We ran r2SCAN on W₄Zr₉B [No. 194] and found that its Zr 4d contribution to N(EF) in states per eV per Zr atom is 0.65, its W 5d contribution to N(EF) in states per eV per W atom is 0.53 and its B 2p contribution to N(EF) in states per eV per B atom is 0.43.
We ran r2SCAN on AlGaPtRu [No. 216] and found that its imaginary dielectric function ε2 (interband only) at 0.5 eV is 19, its imaginary dielectric function ε2 (interband only) at 0.75 eV is 26, its imaginary dielectric function ε2 (interband only) at 1 eV is 24, its imaginary dielectric function ε2 (interband only) at 1.25 eV is 22, its imaginary dielectric function ε2 (interband only) at 1.5 eV is 18 and its imaginary dielectric function ε2 (interband only) at 2 eV is 15.
When Pt₃PdSc₂Si₄ [No. 115] is calculated with r2SCAN, the number of electrons in occupied 3d states per Sc atom is 1.8, the scandium 3d band centre (filled states only, Fermi level at zero) is -2.14 eV, the number of electrons in occupied 4d states per Pd atom is 9.2, the palladium 4d band centre (filled states only, Fermi level at zero) is -4.26 eV, the number of electrons in occupied 5d states per Pt atom is 8.9 and the platinum 5d band centre (filled states only, Fermi level at zero) is -4.86 eV.
When ordered W₀.₅Mo₀.₅Rh₂ [No. 12] is calculated with r2SCAN, the number of electrons in occupied 5d states per W atom is 4.7, the tungsten 5d band centre (filled states only, Fermi level at zero) is -3.05 eV, the number of electrons in occupied 4d states per Mo atom is 5.1, the molybdenum 4d band centre (filled states only, Fermi level at zero) is -2.87 eV, the number of electrons in occupied 4d states per Rh atom is 8.2 and the rhodium 4d band centre (filled states only, Fermi level at zero) is -2.98 eV.
We ran r2SCAN on Mg3PtGa3Ge2 [P-62m] and found that its DOS at EF with SOC is 0.17 per eV per atom.
When Ta11Ru [Immm] is calculated with r2SCAN, the C44 is 78.4 GPa, the C55 is 70.2 GPa and the C66 is 73.9 GPa.
We ran r2SCAN on pavonite (Bi₃AgS₅) and found that its bulk/shear modulus ratio is 2.62, its P-wave velocity VP is 3.15 km s⁻¹, its sound velocity vT (shear mode) is 1.59 km s⁻¹, its mean sound speed is 1.78 km s⁻¹, its characteristic Debye temperature Θ is 181 K and its κL,min is 0.41 W/mK.
We ran r2SCAN on CuRhCaSi₂ [No. 119] and found that its bare conduction-electron plasma energy Ep is 5.10 eV, its lowest plasmon energy is 16.21 eV, its plasmonic figure of merit −ε′/ε″ at 633 nm is 1.0, its total solar absorptance of an opaque surface is 36 %, its T_vis of a 10 nm film is 49 % and its width of the hyperbolic frequency range is 0.00 eV.